Calculated properties

compound  case  method  remark  activation energy from the adsorbed state [eV]  saddle-point energy relative to the reactant asymptote [eV]  back-reaction barrier from the surface-bound products [eV]  overall barrier height including desorption, max(Ej − Ei) over all states i and later states j [eV]
hydroxylated α-cristobalite SiO2(101) (single silanols, 4.9 OH/nm²)  reaction Sn-O-H* + InMe3 → Sn-O-InMe2* + CH4 (next cycle's ligand exchange; following O-H* + SnCl4 → O-SnCl3* + HCl and then O-SnCl3* + H2O → O-SnCl2(OH)* + HCl and then O-SnCl2(OH)* + H2O → O-SnCl(OH)2* + HCl and then O-SnCl(OH)2* + H2O → O-Sn(OH)3* + HCl; the grafted Sn is bonded to one O and one OH of the surface), cell area 1.63 nm²  HSE06-D3(BJ)//r2SCAN+rVV10  r2SCAN+rVV10 missed its lab check on barriers; other bonds change too; the starting surface has a lower form  0.64  -0.34  1.51  0.64